Computed values

formula & symmetry & theory & result \\
\hline
MnCaO$_2$ & Amm2, orthorhombic & DFT-r2SCAN & volume 12.3 Å³ per atom \\
Rh$_2$Ga$_3$FeCu$_4$O$_{11}$ & P3m1, trigonal & r2SCAN+U & bulk modulus 181 GPa \\
AcPtBi & Pnma & DFT-r2SCAN & density 12.17 g/cm³; energy above competing phases 7 meV/atom; cohesive energy 4.89 eV/atom; states at Fermi level 0.12 per eV per atom \\
ordered Cs$_{1.5}$Li$_{0.5}$Sr$_3$Si$_8$ (101) & I$\bar{4}$2d, tetragonal & DFT-r2SCAN & surface energy 0.33 J/m² \\